Calculated properties

r2SCAN run on ZnCu3Pt (C2/m, #12) finished: imaginary part of the interband dielectric function at 3 eV = 8.6, imaginary part of the interband dielectric function at 5 eV = 6.3
GW (G0W0 from r²SCAN) run on Bi2SrO4 (C2/m, #12) finished: calculated energy band gap = 4.21 eV
r²SCAN+rVV10 run on C22H18CuLu2N2O18 (P-1, #2) finished: magnitude of the Lu quadrupole coupling constant = 492 MHz, highest nuclear quadrupole resonance frequency of lutetium = 103 MHz, EFG tensor eigenvalue V_zz for Cu = -8.51 ×10²¹ V/m², quadrupole asymmetry parameter for copper = 0.54, magnitude of the Cu quadrupole coupling constant = 45.3 MHz, highest nuclear quadrupole resonance frequency of copper = 23.7 MHz
r²SCAN+rVV10 run on Bi5YLa4 (I4/m, #87) finished: single-crystal elastic constant C16 = 18.5 GPa
r2SCAN run on MgBa8 (I4/mmm, #139) finished: NN Ba–Mg separation = 3.99 Å, smallest barium–barium separation d_min = 4.29 Å
r2SCAN run on WRu3 (Pm-3m) finished: average volume of tungsten atoms by Bader partitioning = 13.2 Å³, average volume of ruthenium atoms by Bader partitioning = 14.4 Å³
r²SCAN+rVV10 run on Sn3AsTeS (P2_1/m, #11) (remark: metallic, and in good metals electrons carry most of the heat) finished: K/G = 2.44, compressional wave velocity = 2.99 km/s, transverse sound velocity = 1.54 km/s, average speed of sound = 1.72 km/s, Debye temperature = 164 K, κ_min = 0.34 W/m·K
r²SCAN shifted to the HSE06 gap+SOC run on In2PbCl4 (Pbam, #55) finished: refractive index along the a axis at 589 nm = 2.30, b-axis refractive index at 589 nm = 2.25, n (E ∥ c, λ = 589 nm) = 2.33
r2SCAN run on Co3GeSb5 (P2/m, #10) finished: Co 3d contribution to N(E_F) in states per eV per Co atom = 0.16, Ge 4s contribution to N(E_F) in states per eV per Ge atom = 0.009, Ge 4p contribution to N(E_F) in states per eV per Ge atom = 0.053, Sb 5s contribution to N(E_F) in states per eV per Sb atom = 0.011, Sb 5p contribution to N(E_F) in states per eV per Sb atom = 0.076
r²SCAN+rVV10 run on K2TlI3 (Immm) finished: EFG tensor eigenvalue V_zz for K = 0.029 ×10²¹ V/m², quadrupole asymmetry parameter for potassium = 0.57, magnitude of the K quadrupole coupling constant = 0.042 MHz, highest nuclear quadrupole resonance frequency of potassium = 0.022 MHz, EFG tensor eigenvalue V_zz for Tl = -1.23 ×10²¹ V/m², quadrupole asymmetry parameter for thallium = 0.14
HSE06 run on HfBa4O6 (R-3c, #167) finished: calculated energy band gap = 4.51 eV
r2SCAN run on Be2Ru (P6_3/mmc, #194) (remark: metallic, and in good metals electrons carry most of the heat) finished: carrier thermal conductivity at 300 K according to the Wiedemann–Franz law = 18 W/m·K, K/G = 1.55, compressional wave velocity = 7.51 km/s, transverse sound velocity = 4.42 km/s, average speed of sound = 4.90 km/s, Debye temperature = 690 K, κ_min = 2.0 W/m·K